* Sr2Ni3RuGe4 (C222): HSEsol (remark: doubtful: the cell and its end members may not have kept one structure) SrRu$_{2}$Ge$_{2}$–SrNi$_{2}$Ge$_{2}$ mixing energy (I4/mmm endmembers as reference) -8.524 meV/atom